Calculated properties

## otherwise H-covered Si(110), gain peak (mostly the scissor of NH2 bonded to Si) in the infrared difference spectrum (after less before, reacting groups only, field normal to the surface, 20 cm-1 line width) of the step NH3(g) → NH2* + H* (at two bonded surface atoms (bare Si and bare Si)), 1.3 nm² cell
r2SCAN+rVV10 results
remark: not checked against measurements; this method's intensities are noisy on Si and Ge, and weak ones by twofold or more; the product may have lower forms
IR intensity gain per cell, expressed as a single line of equal peak height: 8.1 km/mol

## gaseous Ni(OMe), name: methoxonickel
binary-encounter-Bethe (BEB) theory on Hartree-Fock orbitals with an ωB97M-V threshold results
remark: not checked against measurements; Hartree-Fock's electronic state may differ from DFT's
electron-impact ionisation rate coefficient for Maxwellian electrons at kT = 2 eV: 4.2e-16 m³/s
electron-impact ionisation rate coefficient for Maxwellian electrons at kT = 3 eV: 2.4e-15 m³/s
electron-impact ionisation rate coefficient for Maxwellian electrons at kT = 5 eV: 1.2e-14 m³/s
electron-impact ionisation rate coefficient for Maxwellian electrons at kT = 10 eV: 5.6e-14 m³/s

## gas-phase reaction Li(NEt2) → LiH + EtN=CHMe
transition-state theory on ωB97M-V//PBE0-D3(BJ) results
remark: not checked against measurements; the saddle lies below the separated products
base-10 logarithm of the high-pressure limiting rate constant (in s⁻¹) at 200 °C: 3.2
base-10 logarithm of the high-pressure limiting rate constant (in s⁻¹) at 300 °C: 5.8
base-10 logarithm of the high-pressure limiting rate constant (in s⁻¹) at 400 °C: 7.1

## AlH2(CH3) adsorbed on Al-terminated RuAl(100)
r2SCAN+rVV10//rev-vdW-DF2 results
remark: the same calculation in rev-vdW-DF2 missed its lab check on binding energies
harmonic-oscillator adsorption free energy at 10 Pa, 200 °C: -1.28 eV
harmonic-oscillator adsorption free energy at 10 Pa, 300 °C: -1.01 eV
harmonic-oscillator adsorption free energy at 10 Pa, 400 °C: -0.74 eV

## a bilayer of GaSe-type In2SSe (Se-In-In-S from the bottom) on InSe in AbbA BccB stacking, sites lettered from the bottom, anions in capitals, strained to a common lattice
rev-vdW-DF2 with spin-orbit coupling results
remark: not checked against measurements
energy of the top of the valence band measured from the vacuum level on the upper side, at 0.19 of the distance from Γ to K: -6.100 eV
contribution of layer 1 from the bottom to the valence band maximum: 48 %
contribution of layer 2 from the bottom to the valence band maximum: 52 %
E_C(Γ) − E_vac,top: -5.126 eV
wavefunction weight on layer 1 from the bottom at the conduction band edge E_c: 40 %
wavefunction weight on layer 2 from the bottom at the conduction band edge E_c: 60 %

## reaction C6H6* → CHCHCHCHCHCH* on Mo(110)
harmonic transition-state theory on RPBE//rev-vdW-DF2 results
log10 k_f(200 °C) in s⁻¹: 1.7
log10 k_f(300 °C) in s⁻¹: 3.7
log10 k_f(400 °C) in s⁻¹: 5.0
log10 of the reverse rate coefficient in s⁻¹ at 300 °C: 2.1
base-10 logarithm of the reactive sticking coefficient at 300 °C: -4.6

## reaction WOBr₂(g) + e⁻ → WBr₂⁺(g) + O⁻(g) + e⁻
ωB97M-V//ωB97X-D3(BJ) results
remark: not checked against measurements; a ground state's spin is unsure
thermochemical onset at 0 K: 14.04 eV

## β-LiSn (space group I41/amd), r2SCAN structure
HSE06 + Boltzmann transport with a constant mean free path results
remark: the same calculation in r2SCAN missed its lab check
ordinary Hall effect (OHE) coefficient in a weak a-axis magnetic field at 295 K (negative for electrons): 6.66 ×10⁻¹⁰ m³/C
low-field ordinary Hall coeff. (295 K, B ∥ c, n-type negative): 2.07 ×10⁻¹⁰ m³/C
directionally averaged low-field Hall coefficient R_0 at T = 295 K: 5.13 ×10⁻¹⁰ m³/C

## beta-Ga₂O₃, O vacancy neighboring Mg incorporated on the Ga sublattice, charge -1, on the O site with 3 Ga at 1.84 to 1.94 Å and the Ga site with 6 O at 1.94 to 2.07 Å, atom: Mg with 5 O at 1.97 to 2.09 Å, part of the defect
DFT (r2SCAN) results
remark: the vacancy's electrons may be shared out unevenly
ground-state partial charge on magnesium from Bader analysis: 1.67 e

## isolated neutral Mg–Al atom pair, zero of energy at infinitely separated atoms, lowest electronic state obtained
scalar-relativistic MP2 results
remark: not checked against measurements
interatomic potential at 0.1 Å: 11599.1 eV
interatomic potential at 0.125 Å: 8147.2 eV
interatomic potential at 0.15 Å: 6021.4 eV
interatomic potential at 0.2 Å: 3581.7 eV
interatomic potential at 0.25 Å: 2264.5 eV
interatomic potential at 0.3 Å: 1500.4 eV

## wurtzite ZnO (space group P63mc), Si on Zn's site next to a vacancy of Zn, charge +1, spin 1/2, about C1 symmetry, nucleus: Zn with 4 O at 1.97 to 1.98 Å, 3.56 Å from the atom with the most spin
r2SCAN on HSE06 geometries results
remark: the sign means little, as η is near 1
⁶⁷Zn quadrupolar coupling constant C_Q: -0.91 MHz

## OH-terminated amorphous HfO₂ (6.7 OH nm⁻²), bis(dimethylamino)dimethylsilane adsorbed, simulation cell cross-section 1.19 nm²
r2SCAN+rVV10 results
remark: one patch of a glass that a learned potential made
shortest distance from the molecule's N to the surface's Hf: 2.64 angstrom
maximum Si-N bond elongation upon adsorption: 5 %
net Bader charge on the adsorbed molecule: 0.03 e

## O vacancy near the interface between monoclinic ZrO₂(001) and amorphous SiO₂, ZrO₂ on top, interface 1 + 5.9 Å into m-ZrO₂, 3 zirconium neighbours
hybrid DFT (HSE06) results
remark: one site in one model; this method missed its lab check
unrelaxed (vertical) level for charge +1→0, measured up from the VBM of monoclinic ZrO₂: 4.96 eV
Franck-Condon relaxation energy in charge state 0 after the vertical transition from +1: 0.90 eV
unrelaxed (vertical) level for charge 0→+1, measured up from the VBM of monoclinic ZrO₂: 3.04 eV
Franck-Condon relaxation energy in charge state +1 after the vertical transition from 0: 1.02 eV
mass-weighted structural difference between the equilibrium geometries in charge states +1 and 0: 2.9 amu^½ Å

## clean surface of InGaZnO₄ in the amorphous phase, Zn atom (bonded to 2 Cl, and to 2 O of the surface) of intact adsorbed ZnCl2, coverage = 0.86/nm2
PBEsol ΔSCF on r2SCAN+rVV10 geometries results
remark: its lab check passed, but had no case like this; one small patch, and a learned potential made the glass
Zn 2p3/2 core-level shift with respect to the substrate line: 1.18 eV

## β-Si3N4(0001) with 6.0 NH2 and 6.0 NH per nm², band of the scissor of NH2 bonded to Si (9 modes per cell), 1.5 nm² cell
rev-vdW-DF2 results
remark: not checked against measurements
IR band intensity per simulation cell (electric field along the surface normal): 270 km/mol

## Ruddlesden-Popper Sr2TiO4, (001) film at +3% biaxial strain, space group Fmm2, the ideal Ruddlesden-Popper cell's axes a ≤ b
r2SCAN+rVV10 results
remark: not checked against measurements; functionals give different space groups
length of lattice vector a: 3.992 angstrom
lattice parameter b: 3.992 angstrom
cell length c: 12.314 angstrom
volume per f.u.: 98.13 Å3
avg. ∠M–X–M (X = anion linking MX₆ octahedra): 177.1 °

## clean Rh(111), C atom (in CH; bonded to H, and to 3 Rh of the surface) of reacted CH2 (split into CH (on Rh) and H (on Rh)), coverage = 1.01/nm2
r2SCAN ΔSCF on r2SCAN+rVV10 geometries results
remark: not checked against measurements; other products may be lower
XPS chemical shift of C 1s vs. C bonded to 4 H in CH₄(g) (adsorbate-free surface work function added): -2.35 eV
initial-state C 1s CLS vs C bonded to 4 H in CH₄(g), after adding Φ of the adsorbate-free surface: 2.69 eV
core-hole relaxation component of the carbon 1s binding energy shift relative to C bonded to 4 H in an isolated CH₄ molecule, vacuum-aligned by adding the work function of the adsorbate-free slab: -5.04 eV

## isolated neutral C–Mg atom pair, energetically most favorable electronic state identified
scalar-relativistic r2SCAN results
energy of the next electron configuration found above the lowest at 1.4 Å separation: 0.36 eV
energy of the next electron configuration found above the lowest at 1.5 Å separation: 0.36 eV
energy of the next electron configuration found above the lowest at 1.6 Å separation: 0.35 eV
energy of the next electron configuration found above the lowest at 1.8 Å separation: 0.37 eV
energy of the next electron configuration found above the lowest at 2 Å separation: 0.41 eV

## (CH₃)₂NNH₂* on Ru(0001)
detailed balance with unit sticking on optB88-vdW//rev-vdW-DF2 results
remark: the same calculation in rev-vdW-DF2 missed its lab check on binding energies
log₁₀ of the desorption rate coefficient in s⁻¹ at 200 °C: -0.5
log₁₀ of the desorption rate coefficient in s⁻¹ at 300 °C: 2.6
log₁₀ of the desorption rate coefficient in s⁻¹ at 400 °C: 4.8

## P substituting for one Ta atom at a depth of 3.3 Å in Si-terminated TaSi₂(101̄2), P displaced from the lattice site after relaxation
rev-vdW-DF2 results
remark: this method missed its lab check on pure metals; metastable, as a structure with a displaced host atom lies lower; reference state: metastable, as a structure with a displaced host atom lies lower
ΔE_seg (this site minus the equivalent site at 4.2 Å depth): -0.48 eV

## H–Si bond scission of SiH* to H* + Si* over the Si termination of tetragonal WSi₂(112)
optB88-vdW//rev-vdW-DF2 results
remark: not checked against measurements
ΔE_rxn (species adsorbed separately): -0.35 eV

## gaseous Mo(NtBu)H2⁺, cation of: (tert-butylimido)dihydridomolybdenum
ωB97M-V//ωB97X-D3(BJ) results
multiplicity of the most stable spin state: 2

## Ge vacancy near the interface of pseudomorphic Si₀.₅Ge₀.₅ on Si(001), z = 2.1 Å into Si₀.₅Ge₀.₅, with z = 0 at interface 1, site surrounded by 2 Ge and 2 Si nearest neighbours
HISS results
remark: one site in one model; shallow levels aren't counted
equilibrium trap charge state with the Fermi level at E_v of Si₀.₅Ge₀.₅: 0.00 e
charge state with the lowest formation energy for E_F at the CBM of Si₀.₅Ge₀.₅: -2 e

## isolated neutral N–Rb atom pair, lowest electronic state found, unrestricted calculation
scalar-relativistic ωB97M-V results
remark: unlike r2SCAN's
number of unpaired electrons (n_α − n_β) at r = 1.8 Å: 0.00

## SiMe3Cl adsorbed on hydroxylated monoclinic ZrO2(-111), with 4.5 bridging OH per nm², molecular adsorption, coverage 0.75 nm⁻²
r2SCAN+rVV10 results
remark: at best metastable, as a reacted form is lower in r2SCAN+rVV10
deformation energy of the substrate: 0.04 eV
molecular deformation energy on adsorption: 0.03 eV
ΔE_int of the deformed adsorbate and slab: -0.75 eV
E_c^nl contribution to E_ads: -0.38 eV

## 4H-SiC (space group P6₃mc), O interstitial neighboring a H interstitial, 4H polytype, charge +1, Cs symmetry, local vibrational mode: the 7th highest of 7, in a phonon gap
DFT (r2SCAN) results
tilt of the defect O atom's oscillation direction away from the c-axis: 14 °

## a-In-Ga-O (cation ratio In:Ga = 1:1), O atom (of a hydroxyl; neighbours Ga at 1.92 Å (which has 5 O), In at 2.21 Å (4 O), In at 2.65 Å (7 O); H at 1.013 Å; 1.01 Å from the defect) at interstitial H (charge -1; as a hydroxyl; nearest metals Ga at 2.3 Å, In at 2.5 Å, In at 2.7 Å, In at 2.7 Å and In at 2.9 Å)
HSE06 on r2SCAN geometries results
remark: such values missed their lab check; a learned potential made the glass; metals trap two of the electrons, and in HSE06 such forms are almost never as stable as charge +1; the sign means little, as η is near 1
nuclear quadrupole coupling constant C_Q of ¹⁷O: 3.57 MHz
quadrupole asymmetry parameter η: 0.88

## bare Cu(111), tetrakis(tert-butoxo)hafnium adsorbed on a full inhibitor layer of butanethiol (bound by BuSH → C4H9S* + ½ H2; 6.1 per nm²), 1.48 nm² cell, gas at 10 Pa
transition-state theory on rev-vdW-DF2//r2SCAN+rVV10 results
remark: not checked against measurements; with estimated vibrations
lg θ_eq for molecular adsorption at 250 °C, with no reactions considered: -13.0

## gaseous W(CO)3(NH3), name: amminetricarbonyltungsten
ωB97M-V without VV10//ωB97X-D3(BJ) results
remark: not checked against measurements
mean electronic polarisability at zero frequency: 16.1 Å3

## isolated slab with 8 metal-atom layers built from bulk ferroelectric Pca21 Hf₀.₅Zr₀.₅O₂ in the (101) orientation, polar axis along [001], Hf and Zr ordered in alternate layers, 1×2 supercell, OH⁻ and H⁺ adsorbed on the positive and negative faces respectively, 1 of each per 74 Å²
LDA on r2SCAN+rVV10 geometries results
remark: not checked against measurements; includes the effect of the field from its faces' net charge
surface excess energy per unit area relative to the parent crystal and gaseous H₂O at 0 K, averaged over both sides: 1.680 J/m^2
energy above the monoclinic bulk (space group P21/c), with H₂O referenced to the free molecule at 0 K: 525.8 meV per cation
H₂O uptake energy of the bare film, normalised to the number of charge pairs placed on its faces (negative if favourable): -3.449 eV

## the aqueous cleavage of the Si-O bond of Si(OH)2F-OSiH3 (a cluster model of SiO2) by water (helped by NH4⁺), 3 further explicit waters, etchant at 1 mol/L, associative path
ωB97M-V/C-PCM//B3LYP-D4 results
remark: this method missed its lab check
maximum Gibbs energy rise from the reactants or any minimum to a later transition state at 25 °C: 67.6 kJ mol⁻¹
log₁₀(k_TST/s⁻¹) per bond (25 °C, [etchant] = 1 M): 1.0

## gaseous Si(iPr)Cl3, name: trichloro(isopropyl)silane
ωB97X-D3(BJ) results
centre-to-ligand Si–C distance: 1.853 angstrom
centre-to-ligand Si–Cl distance: 2.038 angstrom
angle between the Si–C and Si–Cl bonds: 111 °
angle subtended at Si by two Cl atoms: 108 °